{"formula": "orthorhombic MoScO₄", "sg": "Pbcn, orthorhombic", "case": "neutral molybdenum vacancy (V_Mo)", "xc": "r²SCAN", "total magnetic moment change ΔM upon vacancy formation [μB]": 6}
{"formula": "trigonal AgScPo₂", "sg": "P3m1, trigonal", "case": "neutral silver vacancy (V_Ag)", "xc": "r²SCAN+rVV10", "total magnetic moment change ΔM upon vacancy formation [μB]": 0.00}
{"formula": "rhombohedral Al₂Zn₃Te₆", "sg": "R3, rhombohedral", "case": "neutral aluminum vacancy (V_Al)", "xc": "r²SCAN+rVV10", "total magnetic moment change ΔM upon vacancy formation [μB]": 1.79}
{"formula": "Ti2SiN", "sg": "P63/mmc", "case": "neutral N vacancy", "xc": "r²SCANh", "total magnetic moment change ΔM upon vacancy formation [μB]": 0.00}
{"formula": "monoclinic Bi₄CsSe₇", "sg": "C2/m, monoclinic", "case": "neutral selenium vacancy (V_Se)", "xc": "r²SCAN", "total magnetic moment change ΔM upon vacancy formation [μB]": 0.00}
{"formula": "monoclinic GaZnAgSe₃", "sg": "Cm, monoclinic", "case": "neutral silver vacancy (V_Ag)", "xc": "r²SCAN+rVV10", "total magnetic moment change ΔM upon vacancy formation [μB]": 0.00}
{"formula": "GeTe2", "sg": "I-42d", "case": "neutral Te vacancy", "xc": "r²SCAN+rVV10", "total magnetic moment change ΔM upon vacancy formation [μB]": 0.00}
{"formula": "Zr5BN4", "sg": "Cmcm", "case": "neutral N vacancy", "xc": "r²SCAN", "total magnetic moment change ΔM upon vacancy formation [μB]": 0.00}